Y3VPt12 (P4/mmm) by r2SCAN → mean Bader charge (Y) 1.80 e, mean Bader charge (V) 1.44 e, mean Bader charge (Pt) -0.57 e
Cs2Zn4V4O15 (C2/c) by r2SCAN → mean Bader charge (Cs) 0.91 e, mean Bader charge (Zn) 1.39 e, mean Bader charge (V) 2.26 e, mean Bader charge (O) -1.10 e
CaPd2Zn10 (Fmmm) by r2SCAN → mean Bader charge (Ca) 1.40 e, mean Bader charge (Pd) -0.69 e, mean Bader charge (Zn) 0.00 e
TlSc3N2 (P63/mmc) by r2SCAN → mean Bader charge (Tl) -1.13 e, mean Bader charge (Sc) 1.69 e, mean Bader charge (N) -1.97 e